First-principles data

At the LAK on r2SCAN geometries level, an O atom (bonded to 3 Ga at 1.78 to 1.92 Å) in amorphous InGaZnO4 (defect-free, quenched sample 3) (remark: such values missed their lab check; a learned potential made the glass) shows a quadrupole coupling C_Q of ¹⁷O of 4.63 MHz.
According to RPBE, adsorbed HCl on clean RuAl(110) (coverage 1.00 per nm², reacted: split into Cl (on Al and Ru) and H (on Ru), 1 Cl-H bond opened) (remark: the same calculation in r2SCAN+rVV10 missed its lab check; other products may be lower) has a reactive adsorption energy from the gas (negative if exothermic) of -1.56 eV.
At the rev-vdW-DF2 on r2SCAN+rVV10 geometries level, one H2 molecule in hydrogenated amorphous silicon carbide (SiC:H) with 42% H (modelled as Si40C44H60) (at one cell's lowest site, centred 2.15 Å from the nearest atom of the undisturbed glass, closest contact H to H 2.08 Å) (remark: not checked against measurements; the glass is a bond-switching model) shows a solution energy (from the free gas, negative if bound) of -0.01 eV.
At the rev-vdW-DF2//r2SCAN+rVV10 level, the reaction [C2H3O2]* + HfCp2Cl2 → Cl* + [C2H3O2]Hf(C5H5)2Cl* (HfCp2Cl2 = dichlorobis(cyclopentadienyl)hafnium) at a full inhibitor layer of acetic acid (bound by AcOH → C2H3O2* + ½ H2; 7.6 per nm²), less one molecule per cell, on clean Ru(0001) (1.57 nm² cell) (remark: not checked against measurements; from a constrained structure, not a true saddle) shows a transition-state energy (relative to the separated reactants) of 1.73 eV and an activation barrier (from the adsorbed state) of 2.13 eV.